Calculated properties

According to r2SCAN+rVV10, a bilayer of boron phosphide on MoSSe (Se-Mo-S from the bottom) midway between AbA Ba and AbA Cb stacking (atomic planes listed from the bottom, A/B/C for anions, layers strained to share one in-plane unit cell) (remark: not checked against measurements) has an E_rel vs. AbA Ba stacking of -4.82 meV per unit cell, a vdW gap d_vdW (atomic plane to atomic plane) of 3.487 Å and an out-of-plane potential difference (top minus bottom, in vacuum) of -573.8 mV.